crystal & space group & theory & result \\
\hline
Fe$_{3}$Sc$_{3}$Ga$_{2}$Se$_{12}$ & #173 & r2SCAN & V/N 24.9 A^3/atom \\
SrBeSi & #194 & r2SCAN & magnetic moment per atom 0.00 μB per atom \\
CoPt$_{2}$IrO$_{6}$ & #74 & r2SCAN+U & shear modulus μ 80 GPa; Young's modulus (Y) 214 GPa \\
IrPb & #194 & r2SCAN & magnetic moment per atom 0.00 μB per atom \\